Relaxed structures from a DFT study of interstitial H at the (-111) twin boundary in monoclinic HfO2

They can include metastable forms and reference structures, such as a clean host or a free molecule. Learned potentials proposed many of the starting structures, and made any amorphous part.

A periodic cell (HHf120O240, charge -1), relaxed in r2SCAN:
361
Lattice="10.2331 -6.5272 0 9.9524 6.5272 0 3.0351 1.2752 31.4417" pbc="T T T"
O 1.637 0.705 0.023
O 8.367 0.703 0.023
O 15.096 0.703 0.024
O 6.501 3.793 0.25
O 10.005 -2.735 0.251
O 13.229 3.791 0.251
O 6.258 -0.579 0.445
O 12.987 -0.579 0.447
O 9.479 5.948 0.436
Hf 9.935 -4.945 0.513
Hf 6.433 1.581 0.509
Hf 13.162 1.582 0.512
Hf 8.269 -1.384 0.722
Hf 14.997 -1.383 0.725
Hf 11.492 5.144 0.718
Hf 5.056 -2.076 1.12
Hf 11.783 -2.073 1.122
Hf 8.279 4.455 1.119
O 6.979 -2.943 1.216
O 13.707 -2.942 1.218
Hf 3.253 1.544 1.233
Hf 9.983 1.543 1.234
Hf 16.71 1.542 1.238
O 10.201 3.585 1.213
O 3.472 -0.617 1.554
O 10.199 -0.618 1.559
O 16.927 -0.617 1.561
O 11.505 -4.091 1.81
O 8.002 2.435 1.806
O 14.73 2.434 1.809
O 8.722 -4.909 2.132
O 5.219 1.62 2.126
O 11.946 1.622 2.129
O 7.995 -0.929 2.769
O 14.723 -0.926 2.771
O 11.213 5.602 2.756
O 5.219 -1.769 3.153
O 11.945 -1.764 3.156
O 8.441 4.762 3.152
O 3.022 1.339 3.394
O 9.751 1.334 3.397
O 16.477 1.336 3.402
Hf 3.203 -0.85 3.682
Hf 9.932 -0.853 3.69
Hf 16.663 -0.85 3.693
O 9.772 -2.893 3.797
O 6.268 3.636 3.79
O 12.999 3.635 3.797
Hf 11.721 -3.807 3.968
Hf 8.22 2.719 3.959
Hf 14.944 2.721 3.973
Hf 8.478 -4.452 4.141
Hf 4.976 2.079 4.129
Hf 11.704 2.078 4.136
O 10.428 -5.335 4.302
O 6.927 1.191 4.296
O 13.651 1.189 4.297
Hf 6.736 -0.842 4.385
Hf 13.466 -0.84 4.387
Hf 9.958 5.686 4.381
O 6.966 -3.033 4.693
O 13.698 -3.028 4.686
O 10.195 3.493 4.687
O 11.474 0.048 4.888
O 4.753 0.052 4.873
O 18.203 0.051 4.889
O 11.881 5.784 5.245
O 8.661 -0.743 5.273
O 15.393 -0.739 5.279
O 11.514 -3.335 5.944
O 8.01 3.195 5.929
O 14.738 3.162 5.954
O 8.712 -4.169 6.313
O 5.218 2.361 6.3
O 11.94 2.35 6.312
O 6.491 -1.067 6.523
O 13.222 -1.054 6.528
O 9.711 5.459 6.522
Hf 6.719 -3.259 6.847
Hf 13.457 -3.254 6.835
Hf 9.96 3.272 6.845
O 3.043 1.243 6.893
O 9.765 1.227 6.934
O 16.5 1.233 6.962
Hf 4.974 0.343 7.081
Hf 11.708 0.341 7.092
Hf 18.453 0.346 7.118
Hf 1.73 -0.312 7.264
Hf 8.466 -0.32 7.284
Hf 15.198 -0.311 7.291
O 3.694 -1.213 7.352
O 10.411 -1.212 7.416
O 17.149 -1.211 7.424
Hf 10.217 -3.26 7.545
Hf 6.715 3.28 7.513
Hf 13.425 3.3 7.555
O 10.465 -5.428 7.823
O 6.948 1.081 7.828
O 13.686 1.099 7.843
O 14.966 -2.326 8.043
O 11.466 4.197 8.031
O 8.232 -2.335 8.054
O 12.172 -3.133 8.411
O 8.636 3.299 8.391
O 15.383 3.389 8.428
O 4.78 0.754 9.083
O 11.517 0.763 9.09
O 18.259 0.781 9.097
O 2.07 0.021 9.307
O 8.7 -0.034 9.468
O 15.446 -0.012 9.466
O 9.993 -3.458 9.677
O 6.475 3.057 9.664
O 13.203 3.103 9.692
O 9.666 5.318 9.843
Hf 20.244 0.814 10.045
Hf 6.693 0.859 9.978
Hf 13.442 0.903 9.985
O 6.517 -1.165 10.08
O 13.275 -1.13 10.083
Hf 8.475 -2.06 10.242
Hf 15.205 -2.043 10.241
Hf 11.598 4.593 10.316
Hf 11.966 -2.657 10.393
Hf 8.433 3.814 10.373
Hf 15.161 3.842 10.419
O 13.932 -3.598 10.536
O 10.363 2.924 10.508
O 17.123 2.919 10.564
Hf 3.484 0.874 10.674
Hf 10.243 0.897 10.676
Hf 17.004 0.877 10.668
O 10.428 -1.299 10.978
O 17.156 -1.317 10.97
O 13.609 5.239 11.02
O 11.786 -4.617 11.176
O 8.217 1.765 11.202
O 14.968 1.786 11.211
H 11.071 6.277 11.289
O 5.434 0.965 11.594
O 12.181 1.012 11.601
O 18.925 0.952 11.604
O 8.236 -1.623 12.251
O 14.969 -1.62 12.252
O 11.495 4.48 12.388
O 8.675 4.093 12.545
O 12.184 -2.394 12.57
O 15.411 4.102 12.556
O 3.225 0.616 12.811
O 9.984 0.637 12.797
O 16.736 0.617 12.81
Hf 10.201 -1.522 13.14
Hf 16.932 -1.539 13.14
Hf 11.902 -4.445 13.218
O 9.987 -3.57 13.177
Hf 8.384 2.069 13.227
Hf 15.157 2.055 13.241
O 6.47 2.946 13.175
Hf 13.42 4.954 13.158
O 13.297 2.914 13.282
Hf 5.169 1.383 13.651
Hf 11.922 1.402 13.671
Hf 18.66 1.374 13.659
Hf 7.02 -1.577 13.874
Hf 13.75 -1.57 13.87
O 7.177 0.58 13.907
O 13.933 0.56 13.921
O 20.653 0.564 13.878
Hf 10.256 4.909 13.905
O 13.658 -3.795 14.133
O 16.895 2.741 14.144
O 10.112 2.695 14.192
O 5.082 -0.706 14.367
O 11.807 -0.675 14.366
O 18.543 -0.714 14.365
O 8.929 -1.301 14.717
O 15.665 -1.328 14.72
O 12.153 5.244 14.739
O 5.327 2.232 15.521
O 12.052 2.243 15.536
O 18.795 2.23 15.524
O 11.592 -3.267 15.784
O 8.076 3.275 15.812
O 14.827 3.267 15.818
O 6.975 -1.933 16.07
O 13.694 -1.932 16.064
O 10.195 4.585 16.076
O 3.547 0.366 16.222
O 10.269 0.358 16.23
O 16.993 0.365 16.197
Hf 13.614 -4.089 16.345
Hf 10.097 2.431 16.366
Hf 16.841 2.437 16.352
Hf 5.01 -1.133 16.521
Hf 11.735 -1.131 16.518
Hf 18.458 -1.133 16.515
Hf 8.436 -0.541 16.729
Hf 15.163 -0.539 16.72
Hf 11.665 5.993 16.729
O 6.45 0.324 16.922
O 13.175 0.325 16.925
O 19.909 0.321 16.916
Hf 10.153 -4.136 17.013
Hf 6.636 2.392 17.015
Hf 13.374 2.393 17.021
O 9.869 -1.954 17.322
O 16.593 -1.941 17.327
O 13.093 4.58 17.327
O 12.068 -5.024 17.559
O 8.556 1.498 17.563
O 15.294 1.494 17.561
O 4.608 2.54 17.95
O 11.343 2.535 17.961
O 18.071 2.531 17.952
O 12.074 -1.687 18.5
O 8.569 4.842 18.501
O 15.299 4.844 18.506
O 8.142 -0.845 18.88
O 14.868 -0.843 18.88
O 11.365 5.686 18.884
O 10.34 -3.927 19.179
O 6.832 2.602 19.179
O 13.567 2.602 19.181
Hf 10.114 -1.738 19.447
Hf 16.841 -1.735 19.447
Hf 13.338 4.791 19.449
O 3.593 0.311 19.514
O 10.319 0.309 19.517
O 17.05 0.31 19.515
Hf 11.855 -5.339 19.692
Hf 8.349 1.187 19.693
Hf 15.08 1.186 19.69
Hf 4.859 1.872 19.884
Hf 11.588 1.87 19.886
Hf 18.318 1.87 19.885
O 13.134 -3.791 20.093
Hf 6.619 -1.754 20.105
Hf 13.348 -1.753 20.102
O 9.627 2.735 20.095
O 16.359 2.736 20.092
Hf 9.842 4.773 20.102
O 6.382 0.431 20.425
O 13.11 0.43 20.425
O 19.838 0.43 20.426
O 8.602 -2.639 20.66
O 15.329 -2.638 20.66
O 11.825 3.888 20.661
O 11.41 -1.812 21.017
O 18.138 -1.811 21.018
O 14.634 4.717 21.02
O 8.567 0.704 21.683
O 15.296 0.704 21.682
O 11.792 7.232 21.682
O 4.637 1.564 22.058
O 11.366 1.564 22.061
O 18.095 1.564 22.059
O 6.858 -1.539 22.271
O 13.586 -1.539 22.27
O 10.082 4.988 22.271
Hf 6.621 0.649 22.571
Hf 13.35 0.649 22.571
Hf 20.078 0.648 22.571
O 10.321 -3.837 22.655
O 6.816 2.69 22.655
O 13.545 2.69 22.656
Hf 8.365 -2.945 22.836
Hf 15.093 -2.945 22.835
Hf 11.589 3.582 22.835
Hf 11.619 -2.294 23
Hf 8.114 4.233 23
Hf 14.842 4.233 23.002
O 9.663 -1.402 23.189
O 16.391 -1.402 23.189
O 12.886 5.125 23.189
Hf 3.128 0.641 23.266
Hf 9.856 0.64 23.266
Hf 16.585 0.64 23.265
O 13.126 -3.699 23.57
O 9.622 2.828 23.571
O 16.351 2.828 23.571
O 5.113 -0.276 23.784
O 11.842 -0.277 23.784
O 18.57 -0.277 23.784
O 7.91 0.588 24.16
O 14.639 0.587 24.16
O 21.368 0.587 24.16
O 15.302 -3.431 24.823
O 11.797 3.097 24.823
O 18.526 3.096 24.824
O 11.384 -2.603 25.182
O 7.88 3.924 25.182
O 14.608 3.924 25.182
O 3.369 0.859 25.417
O 10.097 0.859 25.417
O 16.826 0.859 25.417
Hf 13.364 -3.485 25.734
O 6.851 -1.448 25.743
O 13.58 -1.448 25.743
Hf 9.859 3.042 25.734
Hf 16.588 3.042 25.734
O 10.075 5.08 25.744
Hf 11.619 -0.583 25.95
Hf 18.347 -0.583 25.95
Hf 14.843 5.945 25.95
Hf 8.129 0.099 26.144
Hf 14.858 0.099 26.144
Hf 11.352 6.627 26.144
O 6.158 0.977 26.333
O 12.887 0.976 26.333
O 19.615 0.977 26.333
Hf 9.87 -3.503 26.389
Hf 6.365 3.025 26.388
Hf 13.093 3.024 26.388
O 9.645 -1.316 26.659
O 16.373 -1.315 26.659
O 12.868 5.212 26.658
O 11.843 -4.398 26.963
O 8.338 2.129 26.963
O 15.067 2.128 26.963
O 14.638 -3.543 27.34
O 11.134 2.983 27.34
O 17.862 2.984 27.341
O 11.87 -1.258 27.882
O 18.597 -1.257 27.882
O 15.094 5.269 27.88
O 7.919 -0.22 28.28
O 14.648 -0.22 28.28
O 11.143 6.307 28.28
O 10.112 -3.296 28.52
O 6.607 3.231 28.519
O 13.336 3.231 28.518
Hf 9.833 -1.111 28.821
Hf 16.562 -1.111 28.821
Hf 13.057 5.416 28.819
O 3.312 0.957 28.899
O 10.04 0.957 28.901
O 16.769 0.957 28.901
Hf 8.048 1.819 29.106
Hf 14.778 1.82 29.106
Hf 21.506 1.82 29.108
Hf 4.747 2.409 29.314
Hf 11.477 2.409 29.314
Hf 18.206 2.409 29.316
Hf 13.099 -1.157 29.48
Hf 9.594 5.371 29.48
Hf 16.322 5.37 29.479
O 6.217 0.917 29.631
O 12.947 0.917 29.629
O 19.675 0.917 29.631
O 13.027 -3.313 29.761
O 9.522 3.214 29.76
O 16.252 3.214 29.761
O 8.397 -1.959 30.078
O 15.125 -1.959 30.077
O 11.62 4.566 30.075
O 11.152 -0.952 30.3
O 17.88 -0.952 30.302
O 14.376 5.572 30.298
O 7.558 2.607 31.103
O 14.287 2.605 31.104
O 21.014 2.609 31.106

A periodic cell (HHf120O240, charge -1), relaxed in r2SCAN:
361
Lattice="10.2331 -6.5272 0 9.9524 6.5272 0 3.0351 1.2752 31.4417" pbc="T T T"
O 1.632 0.692 0.062
O 8.36 0.692 0.062
O 15.089 0.693 0.061
O 9.998 -2.746 0.288
O 6.496 3.782 0.287
O 13.224 3.781 0.288
Hf 9.93 -4.955 0.541
O 6.249 -0.589 0.482
O 12.979 -0.589 0.483
Hf 6.426 1.572 0.54
Hf 13.154 1.572 0.54
O 9.473 5.938 0.484
Hf 8.26 -1.395 0.75
Hf 14.989 -1.394 0.751
Hf 11.484 5.132 0.752
Hf 11.776 -2.085 1.149
Hf 5.047 -2.084 1.151
Hf 8.271 4.443 1.153
O 6.968 -2.952 1.255
O 13.698 -2.953 1.257
Hf 3.247 1.532 1.264
Hf 9.976 1.532 1.264
Hf 16.704 1.532 1.264
O 10.192 3.575 1.256
O 3.458 -0.629 1.599
O 10.188 -0.629 1.597
O 16.916 -0.629 1.599
O 11.495 -4.103 1.847
O 7.99 2.425 1.849
O 14.719 2.425 1.849
O 8.713 -4.918 2.167
O 5.209 1.608 2.166
O 11.938 1.609 2.166
O 7.98 -0.94 2.807
O 14.709 -0.938 2.809
O 11.203 5.587 2.81
O 5.201 -1.777 3.192
O 11.931 -1.777 3.191
O 8.425 4.751 3.193
O 3.008 1.324 3.435
O 9.736 1.324 3.435
O 16.465 1.324 3.436
Hf 3.186 -0.863 3.723
Hf 9.917 -0.864 3.72
Hf 16.645 -0.863 3.724
O 9.757 -2.903 3.838
O 6.252 3.624 3.837
O 12.981 3.625 3.839
Hf 11.708 -3.82 3.993
Hf 8.203 2.707 3.994
Hf 14.932 2.708 3.994
Hf 8.463 -4.462 4.166
Hf 4.96 2.066 4.164
Hf 11.688 2.066 4.165
O 10.411 -5.347 4.338
O 6.907 1.179 4.339
O 13.636 1.18 4.34
Hf 6.721 -0.854 4.417
Hf 13.45 -0.853 4.418
Hf 9.943 5.675 4.421
O 6.95 -3.045 4.729
O 13.679 -3.044 4.728
O 10.174 3.483 4.729
O 4.728 0.039 4.926
O 11.457 0.039 4.923
O 18.185 0.04 4.927
O 8.642 -0.753 5.309
O 15.371 -0.754 5.313
O 11.866 5.776 5.314
O 11.497 -3.362 5.979
O 7.99 3.169 5.98
O 14.72 3.17 5.981
O 5.189 2.341 6.348
O 11.918 2.342 6.349
O 8.692 -4.185 6.35
O 6.469 -1.076 6.564
O 13.199 -1.077 6.566
O 9.692 5.452 6.568
Hf 6.703 -3.271 6.88
Hf 13.435 -3.27 6.876
Hf 9.928 3.257 6.877
O 3.011 1.222 6.991
O 9.739 1.222 6.982
O 16.466 1.221 6.984
Hf 4.96 0.329 7.123
Hf 11.69 0.331 7.125
Hf 18.412 0.332 7.134
Hf 1.711 -0.33 7.322
Hf 8.441 -0.33 7.315
Hf 15.17 -0.333 7.322
O 3.66 -1.222 7.443
O 10.388 -1.222 7.437
O 17.118 -1.224 7.443
Hf 10.198 -3.255 7.563
Hf 6.694 3.269 7.566
Hf 13.423 3.271 7.565
O 10.434 -5.449 7.874
O 6.933 1.078 7.869
O 13.667 1.079 7.871
O 14.944 -2.35 8.081
O 8.213 -2.344 8.079
O 11.436 4.181 8.08
O 12.137 -3.157 8.448
O 8.632 3.366 8.451
O 15.359 3.364 8.456
O 4.765 0.745 9.121
O 11.488 0.745 9.113
O 18.202 0.751 9.127
O 15.408 -0.051 9.506
O 1.945 -0.048 9.506
O 8.674 -0.047 9.499
O 9.956 -3.479 9.7
O 6.457 3.046 9.71
O 13.177 3.043 9.704
Hf 6.681 0.843 10.026
Hf 13.425 0.86 10.029
Hf 20.121 0.856 10.023
O 6.494 -1.185 10.111
O 13.235 -1.178 10.11
O 9.716 5.351 10.11
Hf 8.441 -2.066 10.279
Hf 15.176 -2.069 10.287
Hf 11.663 4.457 10.278
Hf 11.933 -2.704 10.444
Hf 8.422 3.817 10.452
Hf 15.149 3.794 10.464
O 13.882 -3.633 10.576
O 10.365 2.896 10.573
O 17.102 2.906 10.585
Hf 3.489 0.859 10.712
Hf 10.214 0.857 10.708
Hf 16.917 0.875 10.745
O 10.4 -1.331 11.003
O 17.129 -1.318 11.015
O 13.621 5.197 10.998
O 11.71 -4.748 11.222
O 8.202 1.765 11.245
O 14.931 1.775 11.246
O 5.428 0.944 11.633
O 12.13 0.95 11.597
O 18.855 0.982 11.615
O 14.94 -1.669 12.283
O 8.206 -1.598 12.267
O 11.425 4.87 12.272
O 12.161 -2.438 12.578
O 8.648 4.082 12.584
O 15.357 4.095 12.604
O 3.227 0.62 12.823
O 9.947 0.61 12.834
O 16.672 0.622 12.87
O 9.965 -3.571 13.222
Hf 10.16 -1.54 13.186
Hf 16.897 -1.537 13.184
O 6.444 2.945 13.206
O 13.155 2.946 13.176
Hf 13.386 4.981 13.16
Hf 11.873 -4.46 13.262
Hf 8.364 2.07 13.289
Hf 15.089 2.096 13.422
Hf 5.147 1.397 13.704
Hf 11.885 1.364 13.658
Hf 18.624 1.382 13.684
O 13.838 0.516 13.808
O 20.604 0.547 13.762
Hf 6.973 -1.585 13.887
Hf 13.714 -1.581 13.906
Hf 10.217 4.943 13.907
O 7.15 0.586 13.972
O 16.982 2.788 14.075
O 13.63 -3.816 14.182
O 10.137 2.715 14.152
O 5.032 -0.715 14.409
O 11.763 -0.741 14.395
O 18.514 -0.722 14.371
O 15.629 -1.281 14.75
O 12.118 5.231 14.726
O 8.873 -1.342 14.756
O 12.048 2.17 15.524
O 14.834 2.723 15.472
O 5.312 2.224 15.567
O 18.762 2.221 15.581
O 8.066 3.265 15.77
O 11.578 -3.317 15.885
O 13.693 -1.953 16.091
O 6.827 -1.937 16.054
O 10.219 4.48 16.12
O 10.249 0.305 16.238
O 3.52 0.389 16.23
O 17.031 0.345 16.273
Hf 13.568 -4.078 16.408
Hf 10.119 2.394 16.371
Hf 16.85 2.418 16.352
Hf 18.515 -1.152 16.534
O 20.073 0.264 16.483
Hf 11.718 -1.194 16.558
Hf 5.04 -0.97 16.597
Hf 11.683 5.947 16.735
Hf 8.443 -0.578 16.761
Hf 15.177 -0.542 16.77
O 13.191 0.287 16.932
O 6.447 0.362 17.031
Hf 13.392 2.321 16.995
Hf 6.647 2.435 17.037
Hf 10.067 -4.249 17.138
O 16.612 -1.958 17.348
O 13.207 4.509 17.255
O 9.872 -1.965 17.356
O 12.036 -5.081 17.636
O 8.562 1.496 17.556
O 15.31 1.506 17.617
O 11.377 2.478 17.948
O 4.598 2.541 17.989
O 17.966 2.78 17.988
H 19.195 0.906 18.367
O 12.095 -1.68 18.535
O 15.321 4.839 18.518
O 8.601 4.86 18.508
O 14.875 -0.86 18.901
O 8.153 -0.835 18.905
O 11.385 5.63 18.857
O 6.847 2.598 19.194
O 13.57 2.587 19.183
O 10.413 -3.84 19.279
Hf 13.367 4.751 19.444
Hf 10.119 -1.745 19.488
Hf 16.854 -1.744 19.477
O 3.605 0.288 19.519
O 10.331 0.316 19.532
O 17.036 0.285 19.562
Hf 11.865 -5.346 19.731
Hf 8.363 1.181 19.709
Hf 15.096 1.187 19.732
Hf 18.36 1.825 19.817
Hf 4.869 1.855 19.912
Hf 11.605 1.859 19.902
O 13.148 -3.804 20.145
Hf 6.649 -1.793 20.12
Hf 13.359 -1.762 20.134
O 9.648 2.736 20.091
O 16.361 2.717 20.142
Hf 9.87 4.771 20.131
O 6.395 0.422 20.447
O 13.127 0.426 20.457
O 19.906 0.403 20.513
O 8.612 -2.639 20.691
O 15.347 -2.648 20.69
O 11.845 3.881 20.682
O 7.928 4.695 21.038
O 14.641 4.695 21.027
O 11.429 -1.782 21.06
O 8.582 0.704 21.702
O 15.304 0.682 21.723
O 11.831 7.217 21.728
O 18.121 1.539 22.082
O 4.656 1.551 22.088
O 11.376 1.553 22.085
O 6.865 -1.552 22.288
O 13.605 -1.551 22.307
O 10.099 4.963 22.306
Hf 6.633 0.633 22.586
Hf 13.362 0.634 22.6
Hf 20.094 0.64 22.605
O 10.344 -3.848 22.691
O 6.831 2.676 22.688
O 13.559 2.675 22.681
Hf 8.377 -2.97 22.834
Hf 15.11 -2.956 22.862
Hf 11.604 3.568 22.861
Hf 11.63 -2.302 23.027
Hf 8.13 4.219 23.024
Hf 14.854 4.221 23.013
O 9.672 -1.416 23.214
O 16.41 -1.414 23.215
O 12.906 5.108 23.221
Hf 3.147 0.627 23.299
Hf 9.867 0.623 23.288
Hf 16.608 0.631 23.283
O 13.142 -3.71 23.607
O 9.632 2.811 23.605
O 16.364 2.815 23.591
O 5.13 -0.291 23.813
O 11.852 -0.287 23.82
O 18.589 -0.297 23.82
O 7.921 0.567 24.184
O 14.651 0.578 24.194
O 21.391 0.572 24.201
O 18.534 3.087 24.848
O 15.312 -3.434 24.858
O 11.807 3.087 24.855
O 11.393 -2.614 25.218
O 7.889 3.909 25.216
O 14.62 3.909 25.21
O 10.105 0.846 25.448
O 16.839 0.847 25.444
O 3.387 0.849 25.46
Hf 13.37 -3.497 25.761
O 6.859 -1.461 25.782
O 13.586 -1.459 25.783
Hf 9.866 3.029 25.759
Hf 16.598 3.029 25.75
O 10.084 5.066 25.786
Hf 11.625 -0.592 25.978
Hf 18.355 -0.594 25.975
Hf 14.852 5.931 25.975
Hf 8.135 0.088 26.164
Hf 14.865 0.089 26.165
Hf 11.361 6.615 26.172
Hf 9.871 -3.513 26.411
O 6.168 0.966 26.362
O 12.894 0.966 26.367
O 19.623 0.965 26.366
Hf 6.371 3.015 26.418
Hf 13.102 3.014 26.415
O 9.649 -1.325 26.692
O 16.38 -1.324 26.693
O 12.875 5.198 26.693
O 11.849 -4.409 26.998
O 8.345 2.117 26.998
O 15.075 2.117 26.996
O 14.643 -3.555 27.377
O 11.139 2.968 27.375
O 17.865 2.969 27.371
O 11.87 -1.263 27.919
O 18.599 -1.264 27.919
O 15.094 5.265 27.918
O 7.921 -0.232 28.313
O 14.65 -0.232 28.315
O 11.146 6.296 28.318
O 10.112 -3.304 28.552
O 6.61 3.223 28.555
O 13.34 3.223 28.552
Hf 9.832 -1.122 28.849
Hf 16.561 -1.121 28.85
Hf 13.057 5.405 28.85
O 3.313 0.947 28.939
O 10.041 0.946 28.939
O 16.77 0.947 28.938
Hf 8.05 1.807 29.13
Hf 14.779 1.807 29.128
Hf 21.506 1.809 29.129
Hf 4.747 2.401 29.343
Hf 11.477 2.401 29.341
Hf 18.204 2.401 29.34
Hf 13.098 -1.163 29.51
Hf 9.593 5.364 29.51
Hf 16.322 5.364 29.509
O 6.219 0.909 29.666
O 12.947 0.909 29.666
O 19.675 0.909 29.665
O 13.025 -3.323 29.798
O 9.52 3.204 29.797
O 16.249 3.204 29.796
O 8.395 -1.968 30.116
O 15.125 -1.966 30.12
O 11.621 4.556 30.115
O 11.148 -0.962 30.337
O 17.877 -0.961 30.338
O 14.373 5.566 30.338
O 7.552 2.599 31.142
O 14.281 2.599 31.142
O 21.009 2.598 31.142
